Calculated properties

Crystal; Space group; Method; Result
tetragonal Rb2MnV2O7 (rubidium manganese vanadium oxide); P42/mnm, No. 136; r2SCAN+U; "electron effective mass mn* (density of states) 19 mₑ; effective DOS Nc (T = 300 K) 2.1e+21 per cm³; energy separation to the next conduction band of the same spin 0.00 eV; hole density-of-states effective mass 28 mₑ; NV (300 K) 3.7e+21 per cm³; spacing between the uppermost valence band and the next one of like spin 0.00 eV"
orthorhombic La2Pd8B (lanthanum palladium boride); Amm2, No. 38; r2SCAN; N(EF) 0.37 per eV per atom